First-principles data

Sr2HgSn [P4/mmm, #123] by r2SCAN+rVV10 => ΔEf -0.7 eV atom⁻¹
Au5VO4 [P-1, #2] by r2SCAN+U => ΔEf -0.8 eV atom⁻¹
TiMn3RuP4 [C2/m] by r2SCAN+rVV10 => ΔEf -0.7 eV atom⁻¹
bismuth oxyfluoride [I-4, #82] by r2SCAN => ΔEf -1.8 eV atom⁻¹
Ga2Sn2O7(N2O) [P2_1, #4] by r2SCAN+rVV10 => ΔEf -1.5 eV atom⁻¹
MoMn3As3 [Cm, #8] by r2SCAN+rVV10 => ΔEf -0.4 eV atom⁻¹
TiNi6Si [P4/mmm, #123] by r2SCAN => ΔEf -0.4 eV atom⁻¹
KCoPO4·H2O [Pc, #7] by r2SCAN+U => ΔEf -1.9 eV atom⁻¹
Pb3S [P6_3/mcm, #193] by r2SCAN+rVV10 => ΔEf 0.0 eV atom⁻¹
MnAl3 [P4_2/mnm, #136] by r2SCAN => ΔEf -0.1 eV atom⁻¹; vs lab value: MnAl3 (phase not stated): formation enthalpy = -15.3 kcal/mol (298 K)
LiCo2O4 [C2/c, #15] by r2SCAN+U => ΔEf -1.4 eV atom⁻¹
SrLa2MnO6 [P2_1/m, #11] by HSE06 => ΔEf -2.9 eV atom⁻¹